1. LaOBr(001)/TmOI(001) interface, coincidence cell 2: r2SCAN+rVV10 with HSE06 band edges (remark: 4f levels left out) valence band discontinuity ΔE_v (positive if higher in LaOBr) -1.18 eV, conduction band discontinuity ΔE_c (positive if higher in LaOBr) -0.166 eV
2. rhombohedral LaAlO₃(101̄4)/trigonal SiO₂(101̄0) interface: r2SCAN+rVV10 with HSE06 band edges valence band discontinuity ΔE_v (positive if higher in LaAlO₃) 1.77 eV, conduction band discontinuity ΔE_c (positive if higher in LaAlO₃) -0.848 eV; vs lab value: the interface of SiO2 with LaAlO3: valence band offset 2.5 eV (LaAlO3's edge is the higher)
3. SrO(100)/BiAlO₃(112̄0) interface: r2SCAN+rVV10 with HSE06 band edges valence band discontinuity ΔE_v (positive if higher in SrO) 0.162 eV, conduction band discontinuity ΔE_c (positive if higher in SrO) 1.26 eV
4. NaCl(110)/YScO₃(100) interface: r2SCAN+rVV10 with HSE06 band edges valence band discontinuity ΔE_v (positive if higher in NaCl) -1.44 eV, conduction band discontinuity ΔE_c (positive if higher in NaCl) -1.05 eV
5. KF(100)/LaOS(110) interface: r2SCAN+rVV10 with HSE06 band edges valence band discontinuity ΔE_v (positive if higher in KF) -4.90 eV, conduction band discontinuity ΔE_c (positive if higher in KF) 0.988 eV
6. Fm-3m Xe(111) on Fm-3m BaF2(111): r2SCAN+rVV10 with HSE06 band edges valence band discontinuity ΔE_v (positive if higher in Xe) 0.826 eV, conduction band discontinuity ΔE_c (positive if higher in Xe) -1.04 eV
7. Fm-3m SrO(100) on P4mm PbTiO3(100): r2SCAN+rVV10 with HSE06 band edges valence band discontinuity ΔE_v (positive if higher in SrO) -0.587 eV, conduction band discontinuity ΔE_c (positive if higher in SrO) 1.33 eV
8. BaO₂(110)/monoclinic HfO₂(101̄) interface: r2SCAN+rVV10 with HSE06 band edges valence band discontinuity ΔE_v (positive if higher in BaO₂) 1.49 eV, conduction band discontinuity ΔE_c (positive if higher in BaO₂) -0.318 eV
9. SnO₂(110)/4H SiC(101̄0) interface: r2SCAN+rVV10 with HSE06 band edges valence band discontinuity ΔE_v (positive if higher in SnO₂) -2.14 eV, conduction band discontinuity ΔE_c (positive if higher in SnO₂) -2.42 eV
10. Fm-3m SrCl2(111) on Ibam SiS2(100): r2SCAN+rVV10 with HSE06 band edges valence band discontinuity ΔE_v (positive if higher in SrCl₂) -1.22 eV, conduction band discontinuity ΔE_c (positive if higher in SrCl₂) 1.56 eV
11. cubic ZnS(110)/HfO₂(010) [Pbca] interface: r2SCAN+rVV10 with HSE06 band edges valence band discontinuity ΔE_v (positive if higher in ZnS) 2.19 eV, conduction band discontinuity ΔE_c (positive if higher in ZnS) -0.411 eV
12. R-3m CaCN2(01-12) on I4/mmm Bi2O2Se(101): r2SCAN+rVV10 with HSE06 band edges valence band discontinuity ΔE_v (positive if higher in CaCN₂) -0.562 eV, conduction band discontinuity ΔE_c (positive if higher in CaCN₂) 3.34 eV
13. MgAl₂O₄(100)/Mg₃NF₃(100) interface: r2SCAN+rVV10 with HSE06 band edges valence band discontinuity ΔE_v (positive if higher in MgAl₂O₄) -1.93 eV, conduction band discontinuity ΔE_c (positive if higher in MgAl₂O₄) -0.140 eV
14. NdGaO₃(110)/TiO₂(101) [P4₂/mnm] interface: r2SCAN+rVV10 with HSE06 band edges (remark: 4f levels left out) valence band discontinuity ΔE_v (positive if higher in NdGaO₃) -0.713 eV, conduction band discontinuity ΔE_c (positive if higher in NdGaO₃) 1.59 eV
15. NaF(100)/ZnPdF₆(123̄2) interface: r2SCAN+rVV10 with HSE06 band edges valence band discontinuity ΔE_v (positive if higher in NaF) 0.741 eV, conduction band discontinuity ΔE_c (positive if higher in NaF) 5.68 eV
16. LaOF(101)/WS₂(0001) interface: r2SCAN+rVV10 with HSE06 band edges valence band discontinuity ΔE_v (positive if higher in LaOF) -1.10 eV, conduction band discontinuity ΔE_c (positive if higher in LaOF) 3.79 eV